We ran PET-MAD-S 1.6 (machine-learned potential) on Pd5Ag2Au2Sn3 (Imm2) and found that its shear modulus (Hill average) is 23.76 GPa, its Young's modulus (Hill average) is 66.46 GPa, its highest zone-centre vibration of the computed cell is 174.1 cm⁻¹, its Poisson's ratio (Hill average) is 0.399, its longitudinal speed of sound in a polycrystal is 3.435 km/s and its transverse speed of sound in a polycrystal is 1.409 km/s.
We ran r2SCAN on a neutral As-on-P antisite (site 6 of 6) in TaNb3AsP3 (Cm) (32-atom cell, from the pure elements) and found that its defect formation energy is 0.77 eV.